DFT results

Compound & System & Functional & Remark & Quadrupole coupling C_Q of ¹⁷O [MHz] \\
\hline
amorphous InGaZnO4 (cooled at 270 K/ps) & O atom (bonded to 2 In and 1 Zn; 2.77 Å from the defect) at an O vacancy holding one H (charge +1; as H on metal; the missing O was bonded to 2 In and 1 Ga; nearest metals Ga at 1.9 Å, In at 2.3 Å, In at 2.6 Å, Zn at 2.8 Å and In at 3.1 Å) & HSE06 on r2SCAN geometries & such values missed their lab check; a learned potential made the glass & 5.87 \\